Calculated properties

α-cristobalite SiO2(101) with 4.9 single silanols per nm², reaction O-H* + GeF4 → O-GeF3* + HF (first ligand exchange), 1.63 nm² cell / r²SCAN+rVV10 (remark: the saddle covers only part of the step; charges from the smooth valence density) / Bader charge Q_B (reacting Ge, TS) 2.70 e / Bader charge Q_B (reacting F, TS) -0.74 e